Simulation summary

Compound, Symmetry, Case, Theory, Remark, Result
trigonal Ge1 Sc4 Te7, "P-3m1, no. 164", -, DFT (LDA), -, mean atomic volume 27.7 Å³ per atom
orthorhombic Co2 Si2 Ta1 Ti1, "Pmn2_1, no. 31", -, DFT-PBEsol, -, density of states within about 0.4 eV of the Fermi energy 0.643 states/eV per atom
tetragonal Cd4 Hg1 S5, "I-4, no. 82", -, DFT-PBE, -, single-crystal elastic constant C33 65.23 GPa; single-crystal elastic constant C44 24.00 GPa
PtNi7Si8, Cm, -1.5% uniaxial strain along [010], DFT-PBE, -, mean atomic volume 12.6 Å³ per atom
orthorhombic Mn1 Pd2 Pt2 Ru3, "Pmmm, no. 47", -, AM05, not the ground state; doubtful: it includes the strain energy of another functional's geometry, ΔHf 0.02 eV/atom
L12 LuGa3, -, -, PBEsol+SOC, -, density of states within about 0.2 eV of the Fermi energy 0.398 states/eV per atom
monoclinic Se4 Sn1 Zr1, "P2/m, no. 10", +3% (100) biaxial strain, DFT (LDA), "doubtful: the k-mesh, or the interpolation on it, may be too coarse", density of states within about 0.2 eV of the Fermi energy 0.261 states/eV per atom
monoclinic S7 Se1 Sn4, "Cm, no. 8", +2% axial strain along [001] at fixed cross-section, PBE+D3(BJ), doubtful, hole eff. mass (directional harmonic avg.) 0.807 m0